Computed values

SrLaPd2 (P4/mmm)
functional: PBEsol+SOC
DOS within ~0.2 eV of EF: 0.520 states/eV per atom

ZnPd7 (I4/mmm)
functional: r2SCAN+SOC
DOS within ~0.2 eV of EF: 1.204 states/eV per atom

PtKF6 (R-3)
functional: hybrid DFT (HSE06)
DOS within ~0.2 eV of EF: 0.784 states/eV per atom

PdFe2Mn (I4/mmm)
functional: OFR2
remark: not the ground state
DOS within ~0.2 eV of EF: 0.732 states/eV per atom
mean Fermi velocity ⟨vF⟩: 3.857 10⁵ m/s
degree of spin polarisation around EF: -37.09 %
maximum site-projected spin moment: 3.455 μ_B

InNi3 (P63/mmc), +1.5% biaxial strain in the (11-20) plane
functional: HISS
remark: doubtful: the cell isn't fully relaxed
DOS within ~0.2 eV of EF: 0.281 states/eV per atom
degree of spin polarisation around EF: -10.10 %
maximum site-projected spin moment: 0.950 μ_B
elastic strain energy: 37.67 meV per atom
mean biaxial stress (tension positive): 4.005 GPa

Ta2SiGe (Cmmm)
functional: hybrid DFT (HSE06)
DOS within ~0.2 eV of EF: 0.322 states/eV per atom
mean Fermi velocity ⟨vF⟩: 9.369 10⁵ m/s

In2Rh (Cmc21), +3% uniaxial strain along [001], other dimensions held
functional: DFT (PBEsol)
DOS within ~0.2 eV of EF: 0.401 states/eV per atom
elastic strain energy: 7.816 meV per atom
longitudinal stress in uniaxial tension (+) or compression (−): 3.763 GPa

Mg2Cd3Te5 (R-3m)
functional: DFT (PBEsol)
DOS within ~0.2 eV of EF: 0.326 states/eV per atom

Sn2CdAs2 (R-3m), +4.5% shear strain between [11-20] and [1-100]
functional: LAK
DOS within ~0.2 eV of EF: 0.253 states/eV per atom

WO2 (Fm-3m), -0.5% biaxial strain in the (001) plane
functional: MS2
DOS within ~0.2 eV of EF: 1.466 states/eV per atom
mean Fermi velocity ⟨vF⟩: 1.953 10⁵ m/s

SnSiC3 (R-3m)
functional: r2SCAN-L
DOS within ~0.2 eV of EF: 0.112 states/eV per atom

PtNi4 (I4/m), -3% uniaxial strain along [110]
functional: N12
DOS within ~0.2 eV of EF: 1.512 states/eV per atom
degree of spin polarisation around EF: -73.87 %
maximum site-projected spin moment: 0.605 μ_B

YZrPd2Sb2 (P-3m1)
functional: hybrid DFT (HSE06)
DOS within ~0.2 eV of EF: 0.366 states/eV per atom

NbW2B2 (P4/mbm)
functional: DFT-LDA
DOS within ~0.2 eV of EF: 0.517 states/eV per atom

CdCa4Ba (P4/mmm), -3% biaxial strain in the (001) plane
functional: HSEsol
DOS within ~0.2 eV of EF: 0.977 states/eV per atom

LiFeBa2 (R3m)
functional: DFT (PBEsol)
remark: not the ground state
DOS within ~0.2 eV of EF: 1.928 states/eV per atom
mean Fermi velocity ⟨vF⟩: 1.496 10⁵ m/s
degree of spin polarisation around EF: -49.30 %
maximum site-projected spin moment: 2.671 μ_B

Cu3AsTe4 (I-42m), +2% uniaxial strain along [100]
functional: DFT-LDA
DOS within ~0.2 eV of EF: 0.447 states/eV per atom

Ni2B (P63/mmc)
functional: DFT (PBEsol)
DOS within ~0.2 eV of EF: 0.631 states/eV per atom
Hill-averaged shear modulus GH: 67.27 GPa
E_Hill: 183.8 GPa
c11: 276.5 GPa
c12: 179.0 GPa
c13: 200.0 GPa

MoP2 (Cmc21), +1% biaxial strain in the (100) plane
functional: hybrid DFT (HSE06)
DOS within ~0.2 eV of EF: 0.108 states/eV per atom
elastic strain energy: 3.815 meV per atom
mean biaxial stress (tension positive): 4.318 GPa

Au4PtBa (Cmmm), at 1 GPa
functional: hybrid DFT (HSE06)
DOS within ~0.2 eV of EF: 0.257 states/eV per atom

antiperovskite AlLa3C, on the lattice of La3AlO
functional: r2SCAN-L
DOS within ~0.2 eV of EF: 0.714 states/eV per atom

Zn2IrSr (R3m)
functional: DFT-LDA
DOS within ~0.2 eV of EF: 0.485 states/eV per atom
mean Fermi velocity ⟨vF⟩: 4.223 10⁵ m/s

Ni2Ta (P6/mmm), on the lattice of MoNi2
functional: rMS-RPBEl
DOS within ~0.2 eV of EF: 1.112 states/eV per atom
mean Fermi velocity ⟨vF⟩: 3.832 10⁵ m/s
maximum site-projected spin moment: 0.000 μ_B

SnAgMg6 (P4/mmm), on the lattice of Mg6InSn
functional: HSE03
DOS within ~0.2 eV of EF: 0.390 states/eV per atom